Calculated properties

| Compound | Symmetry | Method | Remark | Result |
|---|---|---|---|---|
| TiHfPb2O6 | P4/mmm, #123 | r2SCAN meta-GGA | - | V/N 13 Å3/atom |
| GaCuO2 | P3m1, #156 | DFT (PBE) | doubtful: the average over energy may be far from the value at the Fermi level itself, and can even change the other way | density of states within about 0.2 eV of the Fermi energy 0.414 states/eV per atom |